Q: What does AM05 give for Mo4 Nb2 W3 (P-3m1)?
A: The electronic density of states near the Fermi level (within about 0.2 eV) is 0.483 states/eV per atom.

Q: What does vdW-DF-cx give for Ba2 Ir1 O6 Zn1 (Fm-3m) (remark: not the ground state)?
A: The electronic density of states near the Fermi level (within about 0.2 eV) is 0.433 states/eV per atom, the electron spin polarization in an energy window around EF is 29.27 % and the largest atomic spin magnetic moment is 1.213 μ_B.